Task: estimate the HISS result for the point defect Ru_{i} in m-HfO2 (N↑ − N↓ equivalent to 1 μB at q = +3 and 2 μB at q = +2) (remark: the spin is unsure).
Answer: configuration coordinate displacement ΔQ for the +3/+2 transition 4.06 amu^½ Å and maximum atomic displacement between charge states +3 and +2 0.48 Å